First-principles data

| formula | case | functional | remark | substitution energy relative to bulk Hf and bulk Ni [eV] |
|---|---|---|---|---|
| Hf on Ni's site in amorphous Ni55W45 | mean over sites | RPBE on r²SCAN geometries | not checked against measurements; a learned potential made the glass | 0.33 |